Calculated properties

Calculations on Ti6Ge5 in Ibam (r2SCAN structure, axes c < a < b) with LAK yield a Sharvin conductance per unit area through the (111) plane of 0.408 ×10¹⁵ S/m².

With r2SCAN+rVV10, we obtain for a free-standing (-101) film of 8 cation layers cut from monoclinic (P21/c) HfO2 (in-plane lattice relaxed, with areas as cut, bare) (remark: not checked against measurements) an average bond length in cation layer 1 from the surface (averaged over both surfaces) of 2.064 Å, an average bond length in cation layer 2 from the surface (averaged over both surfaces) of 2.121 Å, an average bond length in cation layer 3 from the surface (averaged over both surfaces) of 2.128 Å and an average bond length in cation layer 4 from the surface (averaged over both surfaces) of 2.123 Å.

Calculations on PCl3 adsorbed on methylated amorphous SiO2 (a model of SiOCH), with 2.8 Si-CH3 and 1.4 OH per nm² (1.45 nm² cell, gas at 10 Pa) with transition-state theory on optB88-vdW//r2SCAN+rVV10 (remark: not checked against measurements; one patch of a glass that a learned potential made; the slab may have a lower form) yield a log₁₀ of the equilibrium fractional surface coverage of the undissociated molecule at 250 °C, reactions excluded of -6.1.

With r2SCAN molecular dynamics, we obtain for one impact of a neutral 5 eV Ar atom on (0001) surface of graphite (incident axis tilted 45° from the surface normal, two top-layer C atoms 1.42 and 0.43 Å off axis, slab T = 0 K, depth from the top host atom (+ below, − above)) (remark: one trajectory, not a mean) a nearest-neighbor distance of the projectile at t = 1.3 fs of 3.50 Å, a nearest-neighbor distance of the projectile at t = 15.6 fs of 2.92 Å, a nearest-neighbor distance of the projectile at t = 28.6 fs of 2.47 Å, a nearest-neighbor distance of the projectile at t = 44.2 fs of 2.35 Å, a nearest-neighbor distance of the projectile at t = 62.4 fs of 2.55 Å and a nearest-neighbor distance of the projectile at t = 80.6 fs of 2.84 Å.

With r2SCAN ΔSCF, we obtain for a Ga atom (neighbours O at 1.85, 1.87 and 1.92 Å; H at 1.57 Å; nearest metal Zn at 3.04 Å; 1.57 Å from the defect) at an O vacancy holding two H (charge +2; as one H on metal and a hydroxyl; the missing O was bonded to 2 In and 1 Ga; nearest metals Ga at 1.8 Å, In at 2.4 Å, Zn at 2.9 Å, In at 3.0 Å and In at 3.7 Å) in a-InGaZnO4 model prepared by cooling at 270 K/ps (remark: not checked against measurements; a learned potential made the glass; without the cell's charged background, about 0.2 eV higher per unit of positive charge) a Ga 2p binding energy relative to the average for gallium in the defect-free film of 0.21 eV.

With LAK on r2SCAN geometries, we obtain for an O atom (neighbours Zn at 1.95 Å (which has 3 O), Zn at 1.95 Å (4 O), Zn at 1.96 Å (4 O), Zn at 2.18 Å (5 O); 3.51 Å from the defect) at an O vacancy (charge +1; the missing O was bonded to 4 Zn; nearest metals Zn at 2.0 Å, Zn at 2.1 Å, Zn at 2.2 Å, Zn at 3.2 Å and Zn at 3.3 Å) in a-In–Ga–Zn–O with cation ratio In:Ga:Zn = 1:1:4 (remark: a learned potential made the glass; this form is never the stable one in HSE06) a s-projected atomic spin population (PAW sphere) of 0.004 electrons and a p spin population ρp inside the atom's PAW sphere of 0.044 electrons.

With r²SCAN, we obtain for Pd replacing Rh at the coherent twin interface with (111) twin plane in cubic Rh in Fm-3m a Bader charge of Pd at the site nearest the fault plane of -0.10 e, a shortest interatomic distance from Pd at the site adjacent to the fault plane (closest site) of 2.705 Å, a Bader charge on Pd in the bulk-like region far from the fault of -0.09 e, a nearest-neighbor distance of Pd far from the fault of 2.706 Å and a ΔV_rel at a site remote from the fault plane of 1.1 Å^3.

Calculations on a vacancy on C's site in 4H-SiC in P63mc (4H polytype, hexagonal (h) C site, charge +2, no free-carrier scattering, 1e20 defects/cm³, averaged over directions) with r2SCAN + T-matrix and Boltzmann transport (remark: this method missed its lab check on dopants that give free carriers; the defect's scattering is probably a little low; a lower structure may have been missed; this charge state may not be the stable one) yield a loss of lattice thermal conductivity (LTC) at room temperature of 57 % and a 1/κ_defective − 1/κ_pristine at room temperature of 3.1 m K/kW.

Calculations on Li replacing Mg in Mg1 O1 (lowest formation energy configuration for each q) with HSEsol (remark: the supercell may bias an open shell's anisotropy; not checked against measurements) yield an algebraically smallest eigenvalue of Pij, the elastic dipole tensor, in the +1 charge state with EF at the valence-band edge (positive if the crystal expands) of -0.5 eV, an intermediate principal value of the force dipole tensor (elastic dipole, positive for dilation of the crystal) in the +1 charge state, EF at the valence band top of -0.5 eV and a maximum eigenvalue of the elastic dipole tensor Pij for q = +1 and EF = E_VBM (positive = expansive) of 5.2 eV.

Calculations on the gas-phase dissociative ionization e⁻ + GaMe(nPr) → Ga(nPr) + CH3⁺ + 2 e⁻ with ωB97M-V//ωB97X-D3(BJ) (remark: not checked against measurements) yield a reaction threshold energy from thermochemistry at 0 K of 11.17 eV.

With r²SCAN, we obtain for an ordered substitutional alloy with B occupying 1/8 of the Ga sites in As1 Ga1 in F-43m (F-43m Ga7BAs8 cell, zero net charge, (111)[11-2] shear deformation with all other strains free to relax) (remark: on a k-mesh that may miss the band edges) a computed Eg at a shear strain of 0% (highest filled to lowest empty state, 0 if the solute contributes carriers) of 0.58 eV, a computed Eg at a shear strain of 1.4% (highest filled to lowest empty state, 0 if the solute contributes carriers) of 0.53 eV, a computed Eg at a shear strain of 3.5% (highest filled to lowest empty state, 0 if the solute contributes carriers) of 0.46 eV, a computed Eg at a shear strain of 7% (highest filled to lowest empty state, 0 if the solute contributes carriers) of 0.35 eV, a computed Eg at a shear strain of 10.5% (highest filled to lowest empty state, 0 if the solute contributes carriers) of 0.30 eV and a computed Eg at a shear strain of 14% (highest filled to lowest empty state, 0 if the solute contributes carriers) of 0.32 eV.

With r²SCAN, we obtain for an In atom (bonded to 5 O and 1 H; to 6 O without the defect; 2.15 Å from the defect) at interstitial H (charge -1; as H on metal; nearest metals In at 1.8 Å, In at 2.1 Å, In at 2.9 Å, In at 2.9 Å and In at 3.2 Å) in amorphous In-Ga-Zn oxide (In:Ga:Zn = 10:1:1) (remark: such values missed their lab check, which had only other elements; a learned potential made the glass; usually not the lowest form at this charge) a ¹¹⁵In quadrupolar coupling constant C_Q of 176 MHz and an EFG tensor asymmetry of 0.75.

Calculations on NH3* + Cl* -> NH2* + HCl* on Ir (111) with RPBE//rev-vdW-DF2 yield an activation barrier with respect to the separately adsorbed reactants of 1.86 eV.

Calculations on the reaction CFI2(g) + e⁻ → CI2(g) + F⁻(g) with r2SCAN-D4//ωB97X-D3(BJ) (remark: not checked against measurements) yield a reaction threshold energy from thermochemistry at 0 K of 1.17 eV.

With RPBE//rev-vdW-DF2, we obtain for the reaction CO2* → CO* + O* on Al/Ni-terminated NiAl(110) precovered with 4.3 CO per nm² (slab cell with a surface area of 0.94 nm²) (remark: not checked against measurements) a reaction energy E_rxn, non-interacting separate adsorbates of -0.99 eV.

With PBEsol on rescaled r2SCAN geometries, we obtain for a free-standing (100) slab, 0.71 nm thick, of cubic Co1 Si2 in Fm-3m (5 atomic planes, Si termination on each side, ordered Cl adsorption on the top surface at 7.1 atoms nm⁻²) (remark: this method missed its lab check on elements' work functions) an average work function of the top and bottom surfaces of 5.09 eV.

With GGA-PBEsol, we obtain for perovskite SrTiO3 with 1 Zr for Ti in 4 formula units ((111) film at -2% biaxial strain, space group P1, pseudocubic axes a ≤ b ≤ c, single domain at 0 K and fixed strain) (remark: the same calculation in r2SCAN+rVV10 missed its lab check; for one orientation of the dopants; seems to include a switch that may be irreversible; the cell is polar, so this may be a frozen ferroelectric's response; omits the quantum motion that keeps real SrTiO3 non-polar) a large-signal εr (E ⊥ film plane, ±1 MV/cm) of 157, an electric-field-induced polarisation at 1 MV/cm along the stiffer of the two film-normal directions of 8.83 μC cm⁻² and a capacitive energy density at 1 MV/cm (E ⊥ film plane, stiffer bias direction) of 3.53 J/cm³.

Calculations on the reaction Mo(NMe2)4 → C8H23MoN4* + H* (by C-H scission; Mo(NMe2)4 = tetrakis(dimethylamido)molybdenum) at a full inhibitor layer of butanethiol (bound by BuSH → C4H9S* + ½ H2; 5.9 per nm²) on clean Mo(110) surface (1.54 nm² surface unit cell, gas-phase pressure of 10 Pa) with transition-state theory on optB88-vdW//r2SCAN+rVV10 (remark: not checked against measurements; a structure isn't fully relaxed; from a constrained structure, not a true saddle; its electronic state is in doubt; the inhibitors move aside, over an unknown barrier; with estimated vibrations) yield an Arrhenius activation energy at 250 °C, relative to the adsorbed state of 7.04 eV, a log10 k_fwd (k_fwd in s⁻¹, adsorbed reactant) at 250 °C of -58.4 and a log10 of the reaction probability at 250 °C of -71.9.

With ωB97X-D3(BJ), we obtain for the gas-phase protolysis MoCp(CO)2(NO) + N2H4 → Mo(NH2NH)(CO)2(NO) + CpH an activation entropy at 298 K and 1 bar relative to the separated reactants on the singlet surface of -187.0 J/(mol K) and a zero-point energy correction to the activation enthalpy from separated reactants (singlet pathway) of -8.7 kJ mol⁻¹.

With HSE06 on r2SCAN geometries, we obtain for SiGe:Sb (F-43m, N_Sb = 7.3×10²⁰ cm⁻³, 3.12% of Si sites) (chemically ordered alloy, periodic neutral impurities, r2SCAN lattice of the undoped host, spin-orbit coupling neglected) (remark: not checked against measurements) a number of free electrons donated by each dopant atom of 1 and a computed undoped band-gap energy Eg0 of 1.091 eV.

Calculations on Ir replacing Ga in Ga1 N1 (N_defect = 1e20 cm^-3, charge state +2, free-carrier scattering omitted) with PBEsol (partly with r2SCAN force constants) + T-matrix and Boltzmann transport (remark: the same calculation in r2SCAN missed its lab check on dopants that give free carriers; from a small supercell, whose images affect the defect strongly) yield an avg. phonon-defect scattering rate (ΔM only, f = 1 THz) of 0.17 ns⁻¹, an avg. phonon-defect scattering rate (ΔM only, f = 1.5 THz) of 1.1 ns⁻¹, an avg. phonon-defect scattering rate (ΔM only, f = 2 THz) of 5.3 ns⁻¹, an avg. phonon-defect scattering rate (ΔM only, f = 3 THz) of 110 ns⁻¹, an avg. phonon-defect scattering rate (ΔM only, f = 4 THz) of 61 ns⁻¹ and an avg. phonon-defect scattering rate (ΔM only, f = 6 THz) of 31 ns⁻¹.

Calculations on bis(cyclopentadienyl)ruthenium adsorbed on a full inhibitor layer of acetic acid (bound by AcOH → C2H3O2* + ½ H2; 7.6 per nm²) on clean Ru(0001) surface (1.57 nm² surface unit cell, gas-phase pressure of 10 Pa) with transition-state theory on rev-vdW-DF2//r2SCAN+rVV10 (remark: not checked against measurements; with estimated vibrations) yield a log₁₀ of the equilibrium fractional surface coverage of the undissociated molecule at 250 °C, reactions excluded of -10.2.

Calculations on the reaction Si-O + NH3 → Si-NH2 + H-O of one molecule with one Si-O bond in SiOCN (amorphous, 11 at% H, model formula Si40O40N18C10H14) (representative scissile bond of 1.64 Å, attacked Si center 4-fold coordinated by O, departing O 2-fold by Si with a bond angle of 114°) with rev-vdW-DF2 on r2SCAN+rVV10 geometries (remark: not checked against measurements; the glass is a bond-switching model) yield a pre-reaction complex (PRC) formation energy from the free gas molecule and the empty glass host of -0.29 eV.

Calculations on the (01-12) InF3 surface (1.17 nm² slab cell) with HSE06-D3(BJ)//r2SCAN+rVV10 yield a valence band maximum of the slab relative to vacuum of -10.73 eV and a lowest unoccupied state of the slab, referenced to the vacuum level of -4.55 eV.

With r2SCAN+rVV10, we obtain for an antiparallel bilayer of ZrSe2 on GaSe sliding from AbbA BaC to AbbA CbA stacking (registry given bottom first, anions in caps, strained to a shared lattice constant a) (remark: not checked against measurements) a sliding barrier (out of AbbA CbA stacking) of 23.05 meV per unit cell, a sliding barrier per area (out of AbbA CbA stacking) of 1.873 meV/Å² and a sliding barrier (out of AbbA BaC stacking) of 7.49 meV per unit cell.

With GGA-PBEsol, we obtain for polar orthorhombic ZrO2 (space group Pca2₁) (-3% biaxial strain in the (011) plane of the film) (remark: not checked against measurements) a lattice parameter a of 5.099 Å, a unit-cell parameter b of 5.067 Å and a lattice constant c of 5.063 Å.

Calculations on interstitial O in amorphous In-Zn oxide (In:Zn = 2:1) (at a site where it rests at charge 0 as a peroxide ion, with O bonded to In at 2.20 Å, In at 2.26 Å, and O bonded to In at 2.18 Å, In at 2.26 Å, In at 2.31 Å) with DD-PBE0 (remark: a learned potential made the glass; not checked against measurements, and a related check on crystals missed; a single hole may be bound too weakly; one site in one model) yield an effective electron correlation energy (U) of -0.39 eV.

Calculations on Y,W-codoped polar orthorhombic ZrO2 (Pca2₁) with 12.5% Y and 6.25% W on the cation sites (unstressed, one Zr26Y4W2O64 special quasi-random structure, single-domain, long axis labelled 1, positive 3 along the polarization relative to the fluorite parent phase) with LDA (remark: not checked against measurements) yield an elastic modulus C11 of 353 GPa, an elastic modulus C22 of 360 GPa, an elastic modulus C33 of 349 GPa, an elastic modulus C23 of 124 GPa, an elastic modulus C13 of 115 GPa and an elastic modulus C12 of 143 GPa.

Calculations on the reaction SiMe3(NHSiMe3) → Si2C5H16N* + CH3* (SiMe3(NHSiMe3) = hexamethyldisilazane) on clean W(110) surface (in-plane cell area 1.13 nm²) with rev-vdW-DF2//r2SCAN+rVV10 (remark: not checked against measurements) yield a reaction energy before product desorption, relative to the separated reactants, with the surface annealed of -1.82 eV.

Calculations on the reaction SiH2Cl2(g) → SiH2Cl* + Cl* (dissociative adsorption; the two halves go to facing atoms of two dimer rows) at whichever two nearby dimer atoms give the lowest path (bare Ge and bare Ge) on clean Ge(001)-(2×1) under −1.5% biaxial strain (in-plane supercell area 2.48 nm²) with r2SCAN+rVV10 yield a bond distance of the new Si-Ge bond in the product state of 2.39 Å and a bond distance of the new Cl-Ge bond in the product state of 2.22 Å.

With RPBE on r2SCAN+rVV10 geometries, we obtain for the NiAl/AlN/NiAl stack in short circuit ((0001)-oriented wurtzite film, Al-terminated (001) electrodes) (monodomain ferroelectric 8 cation layers thick, CsCl-type NiAl constrained to its in-plane lattice, abrupt interfaces) (remark: not checked against measurements; the electrode is strained by up to 6.0%) an out-of-plane electric field in the film (negative when opposite to the polarization) of 5.0 MV/cm.

Calculations on the reaction Ru(tmm)(CO)3 → Ru(tmm)(CO)2* + CO (Ru(tmm)(CO)3 = tricarbonyl(trimethylenemethane)ruthenium) at a full inhibitor layer of 1,2,4-triazole (bound by triazole + NH2* → C2H2N3* + NH3; 3.4 per nm²), less one molecule per cell, on a-Si3N4 slab terminated by NH2 (4.3 nm⁻²) and NH (4.3 nm⁻²) (in-plane cell area 1.16 nm²) with r2SCAN+rVV10 (remark: one patch of a glass that a learned potential made; the slab has a lower form) yield a net Bader charge of the reacting N atom at the TS of -1.63 e, a net Bader charge of the reacting Ru atom at the TS of 0.81 e and a net Bader charge of the reacting C atom at the TS of 1.16 e.